Simulation summary

| Formula | System | Theory | Result |
|---|---|---|---|
| gaseous Cr(C2H4)(CO)4 | name: tetracarbonyl(ethylene)chromium | ωB97M-V without VV10//ωB97X-D3(BJ) | dipole moment 3.28 D |
| gaseous SiCl(CH2CH3)3 | - | ωB97X-D3(BJ) | dipole moment 2.26 D |
| gaseous W(SiH2CH3)(CH3)5 | - | ωB97X-D3(BJ) | dipole moment 2.17 D |
| gaseous CuH(cod) | cod: 1,5-cyclooctadiene | ωB97X-D3(BJ) | dipole moment 5.58 D |
| gaseous SiF3OH | - | ωB97X-D3(BJ) | dipole moment 2.16 D |
| gaseous Ta(C5H15N2Si)2(NHtBu)(NtBu) (C5H15N2Si has SMILES CN(C)[N-][Si](C)(C)C) | from the crystal with space group P21/c, 4 formula units per primitive cell, hypothetical packing copied from the Nb analogue, an ordered model of a disordered crystal | rev-vdW-DF2 | dipole moment 3.86 D; mean Ta-N bond length 2.102 Å |
| gaseous Ba(C11H14F6NO3)2 (C11H14F6NO3 has SMILES CCOCCOCCN=C(C=C([O-])C(F)(F)F)C(F)(F)F) | from the crystal with space group P21, 4 formula units per primitive cell | rev-vdW-DF2 | dipole moment 11.62 D; mean Ba-O bond length 2.781 Å; mean Ba-N bond length 2.939 Å |
| gaseous Ti(C5Me5)H3 | name: trihydrido(pentamethylcyclopentadienyl)titanium | ωB97M-V without VV10//ωB97X-D3(BJ) | dipole moment 2.97 D |